Calculated properties

| compound | symmetry | case | functional | remark | result | experimental value |
|---|---|---|---|---|---|---|
| AgSn2AsBr2 | P-6m2 | - | SevenNet-l3i5 (machine-learned potential) | - | average volume per atom 28.7 Å^3/atom | - |
| lacunar spinel V4GaS8 | F-43m | uniaxial strain ε = +2.4% along [001] | DFT-PBE | - | net magnetization 0.38 μB per atom | unstrained V4GaS8 (F-43m): saturation moment per atom = 0.062 μB |
| KRbCd2F6 | Fm-3m | - | PET-OMat-S (machine-learned potential) | - | average volume per atom 18.1 Å^3/atom | - |
| NiAl2 | P-3m1 | - | RPBE | - | DOS near E_F (about ±0.2 eV) 0.388 states/eV per atom; Fermi-surface average of v_F 6.273 10⁵ m/s | - |
| TiVMnFe | P4mm | at a pressure of 2.5 GPa | DFT-PBEsol | doubtful: the average over energy may be far from the value at the Fermi level itself, and can even change the other way | DOS near E_F (about ±0.2 eV) 0.289 states/eV per atom | - |
| WMoS4 | P-3m1 | - | rev-vdW-DF2 | - | D_calc 6.292 g/cm3; average nearest-neighbor distance ⟨d_NN⟩ 2.413 angstrom; lattice parameter a 3.170 angstrom; c lattice constant 24.75 angstrom; mean distance between the sulfur site and the 3 closest atoms 2.413 angstrom | - |
| Cu2ClBr | Amm2 | - | GFN1-xTB (tight binding) | doubtful: it relaxed to a cell whose proportions differ from the given one's by over 8% | compression modulus 67 GPa | - |
| TaWCN | Cm | - | DFT-r2SCAN | - | density of states at the Fermi energy 0.081 states/eV per atom | - |
| PbTiO2Se | P4/mmm | - | DFT-PBEsol | - | average volume per atom 16.2 Å^3/atom | - |
| Ge3Si3N8 | C2 | +4.5% biaxial (100) strain at constant perpendicular cell length | DFT-PBEsol | - | calculated lowest direct bandgap 2.135 eV | - |
| Cs4TiSnCl12 | P4/mmm | - | DFT-PBE | doubtful | CBM effective mass 4.61 m0 | - |
| In3Mn2CoO9 | Cmc21 | - | PBE+U | - | net magnetization 0.00 μB per atom | - |